Computed values

ErCoSi2 (Cmcm, #63) was studied in PBEsol, where its Hubbard-I f-to-conduction-band excitation energy equals 4.6 eV.
Within PBEsol, Tm2Zn17 (R-3m, #166) is found to have a Hubbard-I f-to-conduction-band excitation energy of 5.1 eV.
Nd3HfSb5 (P6_3/mcm, #193) was studied in PBEsol, where its Hubbard-I f-to-conduction-band excitation energy equals 5.6 eV.
Ca2YbIn2H2 (I4/mmm, #139) was studied in PBEsol, where its Hubbard-I f-to-conduction-band excitation energy equals 0.4 eV.